r²SCAN+rVV10 run on perovskite BaTiO3 with 4 La for Ba and 4 Sc for Ti in 8 formula units, one quasi-random cell, stress-free, space group Cc (remark: not checked against measurements) finished: mean bond distance around Sc = 2.080 angstrom, shortest Sc bond length = 2.027 angstrom, effective coordination number (ECN) of scandium = 5.9, maximum Sc displacement from the ideal position = 0.05 angstrom, maximum O displacement from the ideal position = 0.46 angstrom
r²SCAN+rVV10 run on t-phase (P42/nmc) Hf0.5Zr0.5O2 with Al and Sc dopants on 3.12% and 3.12% of the cation sites and compensating vacancies on 1.56% of the O sublattice, fully relaxed Hf15Zr15AlScO63 supercell, one special quasi-random structure finished: mean bond length around Sc = 2.162 angstrom